First-principles data

VNi3Rh in Cm was studied in DFT-r2SCAN, where its elastic constant C46 equals 0.4 GPa.
Within DFT-HSE06, thallium manganese chromium sulfide (Tl2Mn2CrS6) in C2/m is found to have a theoretical E_g of 0.00 eV.
the Y-Rh-Ag compound Y4Rh3Ag in P4/mmm was studied in DFT-r2SCAN, where its modulus of rigidity (G) equals 33.2 GPa, its modulus of elasticity equals 89.5 GPa, its Poisson's ratio ν equals 0.35, its volumetric mass density equals 7.66 g/cm3, its bulk modulus (K) equals 99.4 GPa and its A^U equals 0.15.
cobalt rhodium silicide (Co2RhSi2) in P4/mbm was studied in DFT-r2SCAN, where its density of states at the Fermi level equals 0.64 per eV per atom.